According to DFT (PBEsol), a (100) film of PtSi (about 11 Å thick, with Al for the outermost Si) has a mean distance to the nearest neighbour of 2.414 Å, a height between the outermost atoms of 10.27 Å and a distance from a replaced site to the nearest atom of the rest of the film of 2.449 Å.
At the MS2 level, the neutral point defect H_{i} in hexagonal hafnium diboride (24-atom simulation cell) shows a density of states within about 0.4 eV of the Fermi level of 0.125 states/eV per atom.
At the DFT (PBEsol) level, the (10-10) surface of Cu2Al3 [P-3m1] (3.6 Å film) (remark: doubtful: it includes the strain energy of another functional's geometry) shows a surface energy of 1.7 J/m².
According to DFT (PBE), the neutral point defect H_{i} in α-hafnium (pure-element reservoirs, 36-atom supercell) (remark: doubtful: it includes the strain energy of another functional's geometry) has a defect formation energy of -0.2 eV.